Simulation summary

crystal & symmetry & functional & lowest optical-branch frequency at the BZ center (negative for an imaginary mode) [cm-1] \\
\hline
V₇Ru & I4/mmm & MACE-MPA-0 (machine-learned potential) & 157.8 \\
HgFeRh4Al2 & P4/mmm & MACE-MPA-0 (machine-learned potential) & 97.29 \\
VNb2TiN4 & P3m1 & MACE-MPA-0 (machine-learned potential) & 108.2 \\
Ir2CoNiAl4 & P4/mmm & MACE-MPA-0 (machine-learned potential) & 123.0 \\